Calculated properties

- Ti(NH2)(HI)I adsorbed on N/Ti-terminated TiN(100): rev-vdW-DF2 (remark: some starts fell apart, so it may be short-lived) shortest Ti–N bond length between adsorbate and surface 1.93 Å, shortest Ti(adsorbate)–Ti(surface) bond length 2.78 Å, shortest I–Ti bond length between adsorbate and surface 3.04 Å, shortest N–Ti bond length between adsorbate and surface 2.22 Å, d_max(Ti-I) within the adsorbate 2.79 Å, d_I–H of the adsorbed species 1.77 Å